Calculated properties

crystal  case  method  remark  shortest adsorbate–surface I–H distance (I of the adsorbate, H of the surface) [Å]  Q<sub>Bader</sub>(adsorbate) [e]
amorphous SiO2 with 4.1 OH per nm²  iodoethane adsorbed, 1.45 nm² cell  r2SCAN+rVV10  one patch of a glass that a learned potential made; the slab has a lower form  2.71  0.07